Formula	Case	Method	Remark	Result
reaction Al(N(CH3)2)(CH3)2* → Al(N(CH3)2)(CH3)* + CH3* on Mo(111)	-	harmonic transition-state theory on optB88-vdW//rev-vdW-DF2	the same calculation in rev-vdW-DF2 missed its lab check on barriers; the saddle has no imaginary mode on a rigid slab	log10 of the forward rate coefficient in s⁻¹ at 200 °C 7.4; log10 of the forward rate coefficient in s⁻¹ at 300 °C 8.3; log10 of the forward rate coefficient in s⁻¹ at 400 °C 8.9; log10 k_b (s⁻¹ per site, unit coverages) at 300 °C 8.5; log10 of the reactive sticking coefficient at 300 °C 0.0
CH2CH* + O* → C2H2* + OH* on Ru(0001)	-	harmonic transition-state theory on r2SCAN+rVV10//rev-vdW-DF2	the same calculation in rev-vdW-DF2 missed its lab check on barriers	lg(k_f/s⁻¹) at 200 °C, site-normalised, unit coverages -1.3; lg(k_f/s⁻¹) at 300 °C, site-normalised, unit coverages 1.2; lg(k_f/s⁻¹) at 400 °C, site-normalised, unit coverages 3.0; log10 k_b (s⁻¹ per site, unit coverages) at 300 °C 2.5
the reaction Rh(C2H4)2(Cp)* → Rh(C2H4)(Cp)* + C2H4* on Rh(111) precovered with 1.9 (Cp) per nm²	1.57 nm² cell	harmonic transition-state theory on RPBE//rev-vdW-DF2	only an estimate, as no saddle converged; may be too fast, as any rise to the separated fragments isn't counted; the reactant is unbound in this method, so this means little	log10 of the forward rate coefficient in s⁻¹ at 200 °C 5.3; log10 of the forward rate coefficient in s⁻¹ at 300 °C 7.0; log10 of the forward rate coefficient in s⁻¹ at 400 °C 8.2